According to HSE06 hybrid DFT, O vacancy in the vicinity of the a-SiO2/a-ZrO2 interface (site in the amorphous ZrO2 film, 0.6 Å off interface 2, bonds to 1 silicon and 2 zirconium) (remark: one site in one model) has a net spin moment of the cell at charge -2 of 0.00 μ_B and a minimum cross-vacancy Si-Zr distance, q = -2 of 2.86 Å.
According to HSE06 hybrid DFT, a Si vacancy near the 4H-SiC/nitrided SiO2 interface, polar faces (0.6 Å into the 4H-SiC from interface 1, the Si face, (0001), of 4H-SiC against nitrided SiO2, at a site bonded to 3 C + 1 N) (remark: one site in one model; the defect moves or rebonds away from this site) has a net spin moment of the cell at charge +1 of 1 μ_B, a minimum cross-vacancy N-C distance, q = +1 of 1.48 Å and a Hirshfeld spin moment of the C atom carrying the most spin, charge state +1 of 0.51 μ_B.
According to HSE06 hybrid DFT, C on Ga's site with added H near the interface of Si3N4 on the polar faces of GaN (0.5 Å from the Si3N4/Ga-face GaN(0001) interface (interface 1), on the GaN side) (remark: one site in one model) has a net spin moment of the cell at charge +1 of 1 μ_B and a Hirshfeld spin moment of the C atom carrying the most spin, charge state +1 of 0.49 μ_B.
At the HSE06 hybrid DFT level, a Ga vacancy with added 3 H near the interface of pseudomorphic Al0.25Ga0.75N on GaN(0001) (4.2 Å into the Al0.25Ga0.75N from interface 1, the Ga face, (0001), of GaN against Al0.25Ga0.75N) (remark: one site in one model) shows a net spin moment of the cell at charge 0 of 0.00 μ_B.
According to HSE06 hybrid DFT, a vacant As site close to the coherent, pseudomorphic In0.5Al0.5As/In0.5Ga0.5As(001) interface (8.1 Å from interface 2 on the In0.5Al0.5As side, at a site with 2 Al and 2 In nearest neighbours) (remark: one site in one model) has a net spin moment of the cell at charge -2 of 1 μ_B, a minimum cross-vacancy Al-In distance, q = -2 of 2.73 Å and a Hirshfeld spin moment of the Al atom carrying the most spin, charge state -2 of 0.19 μ_B.
According to HSE06 hybrid DFT, an O vacancy with 2 N in place of 2 O beside it near the interface of amorphous La2O3 on amorphous SiO2 (1.8 Å into the amorphous La2O3 from interface 1) (remark: one site in one model; involves a charge at which two N have bonded as N2 or its anion; the defect moves or rebonds away from this site) has a net spin moment of the cell at charge +5 of 1 μ_B and a Hirshfeld spin moment of the N atom carrying the most spin, charge state +5 of 0.39 μ_B.
At the HSE06 hybrid DFT level, a Si vacancy near the interface of SiO2 on Si0.75Ge0.25(110) strained to Si (6.5 Å into the Si0.75Ge0.25 from interface 2, at a site bonded to 2 Ge + 2 Si) (remark: one site in one model; the defect moves or rebonds away from this site) shows a net spin moment of the cell at charge -3 of 1 μ_B, a minimum cross-vacancy Si-Ge distance, q = -3 of 2.46 Å and a Hirshfeld spin moment of the Ge atom carrying the most spin, charge state -3 of 0.15 μ_B.
At the HSE06 hybrid DFT level, an O vacancy whose neighbors include 2 N in place of 2 O, near the interface of a-HfO2 on a-In2O3 (at a depth of 1.0 Å in amorphous HfO2 from interface 1) (remark: one site in one model; involves a charge at which two N have bonded as N2 or its anion; the defect moves or rebonds away from this site) shows a net spin moment of the cell at charge +3 of 1 μ_B and a Hirshfeld spin moment of the N atom carrying the most spin, charge state +3 of 0.42 μ_B.
According to HSE06 hybrid DFT, V_Si near the interface of HfO2/SiO2 on Si0.75Ge0.25(001) strained to Si (Si0.75Ge0.25 side of interface 4 (lower (001) face, against SiO2), 3.1 Å deep, coordinated by 2 Ge + 2 Si) (remark: one site in one model) has a net spin moment of the cell at charge 0 of 0.00 μ_B and a d_min(Si–Si) across the vacancy, q = 0 of 2.92 Å.
According to HSE06 hybrid DFT, O vacancy with added N near the amorphous ZrO2/amorphous Al2O3 interface (at a depth of 0.1 Å in amorphous Al2O3 from interface 1) (remark: one site in one model) has a net spin moment of the cell at charge +2 of 1 μ_B, a shortest bond length of the N atom, to O, charge state +2 of 1.358 Å, an IAO atomic charge of N for the defect in charge state +2 of -0.33 e and a Hirshfeld spin moment of the N atom carrying the most spin, charge state +2 of 0.63 μ_B.
At the r2SCAN+rVV10 level, one Si atom on free-standing pristine graphene (at the transition state for passing through) (remark: bonds of the sheet break open) shows a total magnetic moment of 0.00 μ_B, a m_opp,max within the PAW sphere of 0.18 μ_B and a magnitude of the largest atomic moment in its PAW sphere of 0.36 μ_B.
According to HSE06 hybrid DFT, Cu_i point defect near the interface of a-SiO2 on a-InGaZnO4 (depth of 0.2 Å in amorphous InGaZnO4 from interface 2, 4 O neighbor(s) in charge state +3, 2 O neighbor(s) in charge state +1) (remark: one site in one model) has a net spin moment of the cell at charge +1 of 0.00 μ_B, a shortest bond length of the Cu atom, to O, charge state +1 of 1.847 Å and an IAO atomic charge of Cu for the defect in charge state +1 of 0.75 e.